| Formula | Symmetry | Case | Functional | Remark | Result | observed |
|---|---|---|---|---|---|---|
| delta-H3AlO3 | - | - | PBE+D3(BJ) | - | enthalpy of formation -1.8 eV per atom | H3AlO3 (amorphous): formation enthalpy -305 kcal/mol (298 K) |
| Zr3TiSi4 | Pm | -2% uniaxial strain along [010] | optB86b-vdW | - | calculated band gap E_g 0.0 eV | - |
| trigonal Al3As2Sb | #156 | - | PET-MAD-S 1.6 (machine-learned potential) | without LO-TO splitting | highest phonon wavenumber at q = 0 (without LO–TO splitting) 367 cm-1 | - |
| tetragonal SiZrCN | #123 | - | PBE | - | average volume per atom 11 Å³/atom | - |